Simulation summary

r2SCAN+rVV10 predicts that YbPO₄ in I4₁/amd, No. 141 (remark: with HSE06's ε∞) has a highest phonon at Γ with LO-TO splitting of 1217 cm⁻¹.
HSE06+D3 gives tetragonal AgGaS₂ a highest phonon at Γ with LO-TO splitting of 413 cm⁻¹.
Measurements on CaO (Fm-3m) find a zone-centre LO phonon of 577 cm⁻¹. B3LYP gives rock-salt CaO in Fm-3m a highest phonon at Γ with LO-TO splitting of 563 cm⁻¹ and a LO phonon at Γ of 563 cm⁻¹.
When LiBr (Fm-3m) is measured, the zone-centre LO phonon is 325 cm⁻¹ (NaCl type, infrared reflectivity oscillator fit). r2SCANh gives rock-salt LiBr in Fm-3m a highest phonon at Γ with LO-TO splitting of 336 cm⁻¹ and a LO phonon at Γ of 336 cm⁻¹.
optB86b-vdW gives Cu2ZnSnSe4 in I-42m (remark: the same as without the splitting, since it is a metal in optB86b-vdW) a highest phonon at Γ with LO-TO splitting of 218 cm⁻¹.
As measured, NaI (Fm-3m) has a zone-centre LO phonon of 181 cm⁻¹ (infrared reflectivity oscillator fit). r2SCAN+rVV10 predicts that rock-salt NaI has a highest phonon at Γ with LO-TO splitting of 179 cm⁻¹ and a LO phonon at Γ of 179 cm⁻¹.
optB86b-vdW predicts that inverse spinel NiFe₂O₄ in Imma, No. 74 (remark: the same as without the splitting, since it is a metal in optB86b-vdW) has a highest phonon at Γ with LO-TO splitting of 614 cm⁻¹.
optB88-vdW predicts that V₂AlC MAX phase in P6₃/mmc, No. 194 (remark: the same as without the splitting, since it is a metal in optB88-vdW) has a highest phonon at Γ with LO-TO splitting of 689 cm⁻¹.
r2SCAN+D3 gives BaMnO3 in P63mc (remark: with HSE06's ε∞) a highest phonon at Γ with LO-TO splitting of 699 cm⁻¹.
PBE0 predicts that TiS₃ in P2₁/m, No. 11 has a highest phonon at Γ with LO-TO splitting of 596 cm⁻¹.
HSE06+D3 gives ZrS3 in P21/m a highest phonon at Γ with LO-TO splitting of 557 cm⁻¹.
HSEsol gives xenotime YPO₄ in I4₁/amd, No. 141 a highest phonon at Γ with LO-TO splitting of 1218 cm⁻¹.
r2SCAN+D4 predicts that H-phase Ti₂AlC (remark: the same as without the splitting, since it is a metal in r²SCAN+D4) has a highest phonon at Γ with LO-TO splitting of 655 cm⁻¹.
Experiment gives ZrO2 (Fm-3m) a zone-centre LO phonon of 680 cm⁻¹ (fluorite). r2SCAN+rVV10 predicts that cubic ZrO2 in Fm-3m has a highest phonon at Γ with LO-TO splitting of 671 cm⁻¹ and a LO phonon at Γ of 671 cm⁻¹.
revPBE+D3 gives T′-phase Nd₂CuO₄ (remark: the same as without the splitting, since it is a metal in revPBE+D3) a highest phonon at Γ with LO-TO splitting of 506 cm⁻¹.
optB88-vdW predicts that 312 MAX phase Ti₃GeC₂ (remark: the same as without the splitting, since it is a metal in optB88-vdW) has a highest phonon at Γ with LO-TO splitting of 659 cm⁻¹.
vdW-DF-cx gives Sn4As3 in R-3m (remark: the same as without the splitting, since it is a metal in vdW-DF-cx) a highest phonon at Γ with LO-TO splitting of 165 cm⁻¹.
vdW-DF3-opt2 predicts that monoclinic CuO in C2/c, No. 15 (remark: the same as without the splitting, since it is a metal in vdW-DF3-opt2) has a highest phonon at Γ with LO-TO splitting of 528 cm⁻¹.
HSE06 gives pyrochlore Y₂Ti₂O₇ in Fd-3m, No. 227 a highest phonon at Γ with LO-TO splitting of 801 cm⁻¹.
PBE gives zircon-type YbVO₄ (remark: the same as without the splitting, since it is a metal in PBE) a highest phonon at Γ with LO-TO splitting of 866 cm⁻¹.
Measurements on TlBr (Pm-3m) find a zone-centre LO phonon of 101 cm⁻¹ (infrared reflectivity oscillator fit). r2SCANh gives B2 TlBr a highest phonon at Γ with LO-TO splitting of 110 cm⁻¹ and a LO phonon at Γ of 110 cm⁻¹.
As measured, EuF2 (Fm-3m) has a zone-centre LO phonon of 347 cm⁻¹ (fluorite, 298 K). PBE gives fluorite EuF₂ (remark: the same as without the splitting, since it is a metal in PBE) a highest phonon at Γ with LO-TO splitting of 266 cm⁻¹.
revPBE predicts that Ta₄AlC₃ MAX phase (remark: the same as without the splitting, since it is a metal in revPBE) has a highest phonon at Γ with LO-TO splitting of 663 cm⁻¹.
BEEF-vdW gives Ba2YCu3O7 in Pmmm (remark: the same as without the splitting, since it is a metal in BEEF-vdW) a highest phonon at Γ with LO-TO splitting of 542 cm⁻¹.